First-principles data

According to hybrid DFT (HSE06), Ba2YTaO6 [I4/m] has an atomic volume of 15.0 Å³/atom.

According to r²SCAN+rVV10, Zr₄ZnGa₁₀Al [Pmm2, No. 25] has an atomic volume of 16.8 Å³/atom.

According to DFT (r2SCAN), TlMn4S8 [R-3m] has an atomic volume of 23.7 Å³/atom.

According to DFT (r2SCAN), Ti4MoCo3 [P4/mmm] has an atomic volume of 14.0 Å³/atom.

At the r²SCAN+rVV10 level, SrPd4Al8 [I4/mmm] shows an atomic volume of 16.4 Å³/atom.

At the r²SCANh level, Bi₁₂MnIn₃O₂₈ [P1, No. 1] shows an atomic volume of 14.3 Å³/atom.

According to DFT (r2SCAN), Sb₂SiTe₄ [R3̄m, No. 166] has an atomic volume of 31.3 Å³/atom.

At the r²SCANh level, Sc₄Nb₄(TeO₄)(PO₄)₈(SO₄)₃ [P1, No. 1] shows an atomic volume of 14.6 Å³/atom.